Computed values

According to DFT (r2SCAN), Nb2Cu3 (Immm) has a volume of 14 Å³/atom.
At the PET-OMat-S (machine-learned potential) level, Al3 Mo1 Pt1 Ti1 (Amm2) (remark: without LO-TO splitting) shows a highest zone-center phonon frequency of 358 cm-1.